At the GGA-PBEsol level, the (10-10) surface of hcp Hf [P63/mmc] (8.2 Å film) shows an avg. NN distance rNN of 3.024 Å, a slab thickness d between the centres of the outermost atoms of 6.163 Å and a minimum distance between any two atoms of 3.022 Å.

According to DFT-LDA, a MnNiS2(10-10) slab [R-3m, no. 166] (slab thickness = 3.8 Å) has an avg. NN distance rNN of 2.108 Å, a slab thickness d between the centres of the outermost atoms of 3.676 Å and a minimum distance between any two atoms of 2.056 Å.

According to r2SCAN meta-GGA, the (100) surface of TiWO5 [Pmn21] (9.4 Å film) has an avg. NN distance rNN of 1.777 Å, a slab thickness d between the centres of the outermost atoms of 8.394 Å and a minimum distance between any two atoms of 1.680 Å.

At the GGA-PBEsol level, the (010) surface of Pb2O3 [Cmcm] (5.5 Å film) shows an avg. NN distance rNN of 2.205 Å, a slab thickness d between the centres of the outermost atoms of 4.755 Å and a minimum distance between any two atoms of 2.183 Å.